amorphous Ga-Zn oxide (Ga:Zn = 1:2), Zn atom (bonded to 5 O; to 4 O without the defect; 3.74 Å from the defect) at interstitial H (charge -1; as a hydroxyl; nearest metals Ga at 2.3 Å, Zn at 2.4 Å, Zn at 2.6 Å, Zn at 2.7 Å and Zn at 3.0 Å) by DFT-r2SCAN (remark: not checked against measurements; a learned potential made the glass; metals trap two of the electrons, and in HSE06 such forms are almost never as stable as charge +1; includes a lasting rearrangement of the glass; without the cell's charged background, about 0.2 eV higher per unit of positive charge; with the core hole its sign may differ) -> initial-state contribution to the Zn 1s binding energy shift from the average over Zn atoms in the defect-free film -0.01 eV, initial-state Zn 1s core-level shift (CLS) from the same atom's binding energy in the pristine structure -0.09 eV
a-Ga-Zn-O (cation ratio Ga:Zn = 2:1), Zn atom (bonded to 5 O; 2.07 Å from the defect) at an O vacancy with one H 3.6 Å away (charge -1; as H on metal; the missing O was bonded to 2 Ga and 1 Zn; the metals nearest to the vacant site are Ga at 1.5 Å, Ga at 1.6 Å, Zn at 2.1 Å, Ga at 3.2 Å and Ga at 3.2 Å) by DFT-r2SCAN (remark: not checked against measurements; a learned potential made the glass; metals trap two of the electrons; includes a lasting rearrangement of the glass; without the cell's charged background, about 0.2 eV higher per unit of positive charge; with the core hole its sign may differ) -> initial-state contribution to the Zn 1s binding energy shift from the average over Zn atoms in the defect-free film -0.56 eV, initial-state Zn 1s core-level shift (CLS) from the same atom's binding energy in the pristine structure 0.11 eV
a-Ga-Zn-O (cation ratio Ga:Zn = 5:1), Zn atom (bonded to 4 O; 3.38 Å from the defect) at an O vacancy (charge +2; the missing O was bonded to 2 Ga and 1 Zn; nearest metals Zn at 2.1 Å, Ga at 2.4 Å, Ga at 2.6 Å, Ga at 2.9 Å and Ga at 3.2 Å) by DFT-r2SCAN (remark: not checked against measurements; a learned potential made the glass; without the cell's charged background, about 0.2 eV higher per unit of positive charge; with the core hole its sign may differ) -> initial-state contribution to the Zn 1s binding energy shift from the average over Zn atoms in the defect-free film 0.67 eV, initial-state Zn 1s core-level shift (CLS) from the same atom's binding energy in the pristine structure -0.02 eV
a-In-Zn-O (cation ratio In:Zn = 1:3), Zn atom (bonded to 4 O; 2.49 Å from the defect) at two interstitial H from a split H2 (charge 0; as one H on metal and a hydroxyl; the metals nearest to either H are Zn at 1.6 Å, Zn at 1.7 Å, Zn at 2.5 Å, Zn at 2.5 Å and In at 2.7 Å) by DFT-r2SCAN (remark: not checked against measurements; a learned potential made the glass; includes a lasting rearrangement of the glass; with the core hole its sign may differ) -> initial-state contribution to the Zn 1s binding energy shift from the average over Zn atoms in the defect-free film 0.42 eV, initial-state Zn 1s core-level shift (CLS) from the same atom's binding energy in the pristine structure 0.55 eV
a-Ga-Zn-O (cation ratio Ga:Zn = 1:5), Zn atom (bonded to 4 O; 3.91 Å from the defect) at interstitial H (charge +1; as a hydroxyl; nearest metals Zn at 2.3 Å, Zn at 2.4 Å, Zn at 2.4 Å, Ga at 2.6 Å and Zn at 3.1 Å) by DFT-r2SCAN (remark: not checked against measurements; a learned potential made the glass; includes a lasting rearrangement of the glass; without the cell's charged background, about 0.2 eV higher per unit of positive charge; with the core hole its sign may differ) -> initial-state contribution to the Zn 1s binding energy shift from the average over Zn atoms in the defect-free film 0.52 eV, initial-state Zn 1s core-level shift (CLS) from the same atom's binding energy in the pristine structure 0.05 eV
amorphous In-Ga-Zn oxide (In:Ga:Zn = 2:3:1), Zn atom (bonded to 4 O; 3.39 Å from the defect) at an O vacancy holding one H (charge -1; as H on metal; the missing O was bonded to 1 In and 2 Ga; nearest metals In at 1.8 Å, Ga at 1.8 Å, Ga at 2.4 Å, Zn at 2.8 Å and In at 2.9 Å) by DFT-r2SCAN (remark: not checked against measurements; a learned potential made the glass; metals trap two of the electrons, and in HSE06 such forms are almost never as stable as charge +1; without the cell's charged background, about 0.2 eV higher per unit of positive charge; with the core hole its sign may differ) -> initial-state contribution to the Zn 1s binding energy shift from the average over Zn atoms in the defect-free film -0.23 eV, initial-state Zn 1s core-level shift (CLS) from the same atom's binding energy in the pristine structure -0.21 eV
a-In–Ga–Zn–O with cation ratio In:Ga:Zn = 5:1:6, Zn atom (bonded to 4 O; 3.38 Å from the defect) at an O vacancy holding one H (charge -1; as H on metal; the missing O was bonded to 3 In and 1 Ga; nearest metals In at 2.2 Å, In at 2.6 Å, Ga at 2.7 Å, In at 2.8 Å and In at 3.3 Å) by DFT-r2SCAN (remark: not checked against measurements; a learned potential made the glass; it may ionize in a larger cell; metals trap two of the electrons, and in HSE06 such forms are almost never as stable as charge +1; without the cell's charged background, about 0.2 eV higher per unit of positive charge; with the core hole its sign may differ) -> initial-state contribution to the Zn 1s binding energy shift from the average over Zn atoms in the defect-free film -0.46 eV, initial-state Zn 1s core-level shift (CLS) from the same atom's binding energy in the pristine structure -0.09 eV
a-In-Zn-O (cation ratio In:Zn = 1:1), Zn atom (bonded to 5 O; to 4 O without the defect; 2.62 Å from the defect) at interstitial H (charge +1; as a hydroxyl; nearest metals Zn at 2.5 Å, Zn at 2.6 Å, Zn at 2.6 Å, In at 2.6 Å and In at 2.8 Å) by DFT-r2SCAN (remark: not checked against measurements; a learned potential made the glass; without the cell's charged background, about 0.2 eV higher per unit of positive charge; with the core hole its sign may differ) -> initial-state contribution to the Zn 1s binding energy shift from the average over Zn atoms in the defect-free film -0.10 eV, initial-state Zn 1s core-level shift (CLS) from the same atom's binding energy in the pristine structure -0.01 eV
a-In–Ga–Zn–O with cation ratio In:Ga:Zn = 1:3:6, Zn atom (bonded to 4 O; 3.47 Å from the defect) at an O vacancy holding one H (charge -1; as H on metal; the missing O was bonded to 2 Ga and 2 Zn; nearest metals Zn at 1.8 Å, Zn at 2.2 Å, Ga at 2.7 Å, Ga at 3.1 Å and Ga at 3.4 Å) by DFT-r2SCAN (remark: not checked against measurements; a learned potential made the glass; it may ionize in a larger cell; metals trap two of the electrons, and in HSE06 such forms are almost never as stable as charge +1; without the cell's charged background, about 0.2 eV higher per unit of positive charge; with the core hole its sign may differ) -> initial-state contribution to the Zn 1s binding energy shift from the average over Zn atoms in the defect-free film 0.05 eV, initial-state Zn 1s core-level shift (CLS) from the same atom's binding energy in the pristine structure -0.30 eV
a-In-Zn-O (cation ratio In:Zn = 1:2), Zn atom (bonded to 4 O; 3.35 Å from the defect) at an O vacancy (charge +2; the missing O was bonded to 1 In and 3 Zn; nearest metals Zn at 2.0 Å, Zn at 2.1 Å, Zn at 2.5 Å, In at 2.8 Å and In at 2.9 Å) by DFT-r2SCAN (remark: not checked against measurements; a learned potential made the glass; includes a lasting rearrangement of the glass; without the cell's charged background, about 0.2 eV higher per unit of positive charge; with the core hole its sign may differ) -> initial-state contribution to the Zn 1s binding energy shift from the average over Zn atoms in the defect-free film -0.02 eV, initial-state Zn 1s core-level shift (CLS) from the same atom's binding energy in the pristine structure 0.14 eV
amorphous In-Zn oxide (In:Zn = 2:1), Zn atom (bonded to 4 O; 3.16 Å from the defect) at an O vacancy (charge +2; the missing O was bonded to 3 In and 1 Zn; nearest metals In at 2.0 Å, Zn at 2.4 Å, In at 2.5 Å, In at 2.6 Å and Zn at 3.2 Å) by DFT-r2SCAN (remark: not checked against measurements; a learned potential made the glass; without the cell's charged background, about 0.2 eV higher per unit of positive charge; with the core hole its sign may differ) -> initial-state contribution to the Zn 1s binding energy shift from the average over Zn atoms in the defect-free film 0.39 eV, initial-state Zn 1s core-level shift (CLS) from the same atom's binding energy in the pristine structure 0.27 eV
amorphous Ga-Zn oxide (Ga:Zn = 1:1), Zn atom (neighbours O at 1.86, 1.90, 1.99 and 2.21 Å; nearest metal Zn at 2.68 Å; 2.4 Å from the defect) at interstitial H (charge +1; as a hydroxyl; nearest metals Zn at 2.4 Å, Zn at 2.4 Å, Zn at 2.4 Å, Zn at 2.7 Å and Ga at 2.7 Å) by DFT-r2SCAN (remark: not checked against measurements; a learned potential made the glass; without the cell's charged background, about 0.2 eV higher per unit of positive charge; with the core hole its sign may differ) -> initial-state contribution to the Zn 1s binding energy shift from the average over Zn atoms in the defect-free film 0.26 eV, initial-state Zn 1s core-level shift (CLS) from the same atom's binding energy in the pristine structure 0.58 eV
a-In–Ga–Zn–O with cation ratio In:Ga:Zn = 2:1:3, Zn atom (bonded to 4 O; 2.32 Å from the defect) at interstitial H (charge -1; as a hydroxyl; nearest metals Zn at 2.3 Å, In at 2.5 Å, Zn at 2.6 Å, In at 2.8 Å and In at 2.8 Å) by DFT-r2SCAN (remark: not checked against measurements; a learned potential made the glass; it may ionize in a larger cell; metals trap two of the electrons, and in HSE06 such forms are almost never as stable as charge +1; without the cell's charged background, about 0.2 eV higher per unit of positive charge; with the core hole its sign may differ) -> initial-state contribution to the Zn 1s binding energy shift from the average over Zn atoms in the defect-free film 0.39 eV, initial-state Zn 1s core-level shift (CLS) from the same atom's binding energy in the pristine structure 0.13 eV
amorphous InGaZnO$_4$ cooled from the melt at 3 K/ps, Zn atom (bonded to 4 O; 2.89 Å from the defect) at an O vacancy with one H 2.9 Å away (charge -1; as H on metal; the missing O was bonded to 3 In; the metals nearest to the vacant site are In at 1.9 Å, In at 1.9 Å, In at 2.0 Å, Zn at 2.9 Å and Ga at 3.5 Å) by DFT-r2SCAN (remark: not checked against measurements; a learned potential made the glass; metals trap two of the electrons, and in HSE06 such forms are almost never as stable as charge +1; includes a lasting rearrangement of the glass; without the cell's charged background, about 0.2 eV higher per unit of positive charge; with the core hole its sign may differ) -> initial-state contribution to the Zn 1s binding energy shift from the average over Zn atoms in the defect-free film -0.44 eV, initial-state Zn 1s core-level shift (CLS) from the same atom's binding energy in the pristine structure 0.19 eV
amorphous In-Ga-Zn oxide (In:Ga:Zn = 3:2:1), Zn atom (bonded to 4 O; to 5 O without the defect; 3.66 Å from the defect) at an O vacancy holding one H (charge +1; as H on metal; the missing O was bonded to 1 In, 2 Ga and 1 Zn; nearest metals Ga at 1.8 Å, In at 2.0 Å, Ga at 2.6 Å, Zn at 3.1 Å and Ga at 3.2 Å) by DFT-r2SCAN (remark: not checked against measurements; a learned potential made the glass; without the cell's charged background, about 0.2 eV higher per unit of positive charge; with the core hole its sign may differ) -> initial-state contribution to the Zn 1s binding energy shift from the average over Zn atoms in the defect-free film 0.53 eV, initial-state Zn 1s core-level shift (CLS) from the same atom's binding energy in the pristine structure 0.39 eV
a-In-Zn-O (cation ratio In:Zn = 1:5), Zn atom (bonded to 5 O; 3.96 Å from the defect) at an O vacancy (charge +2; the missing O was bonded to 4 Zn; nearest metals Zn at 1.9 Å, Zn at 2.0 Å, Zn at 2.1 Å, Zn at 2.9 Å and Zn at 3.3 Å) by DFT-r2SCAN (remark: not checked against measurements; a learned potential made the glass; without the cell's charged background, about 0.2 eV higher per unit of positive charge; with the core hole its sign may differ) -> initial-state contribution to the Zn 1s binding energy shift from the average over Zn atoms in the defect-free film -0.45 eV, initial-state Zn 1s core-level shift (CLS) from the same atom's binding energy in the pristine structure -0.12 eV